DFT results

DFT (r2SCAN) run on Na2InBi (Fm-3m, No. 225) finished: shear elastic modulus = 19.7 GPa, E = 47 GPa
r²SCAN linear response run on Sr3Fe2SiO8 (Pmc21) finished: linear-response magnon bandwidth W = 136 meV, Curie-Weiss temperature from linear response = -1226 K, spin-wave velocity vsw from linear-response theory = 49.5 km s⁻¹